DFT results

Calculations on Si: silicon with 3 Si added, structure 8e9534 with PBEsol yield an E_rel (start = 0) of 0.02 eV.